When a (10-10) slab of LaPd2Ga in R-3m, #166 (7.6 Å thick film) is calculated with HSE06 hybrid DFT, the calculated band gap is 0.00 eV.
When the (110) surface of ScNiSn in F-43m (10.8 Å film) is calculated with r2SCAN meta-GGA, the calculated band gap is 0.00 eV.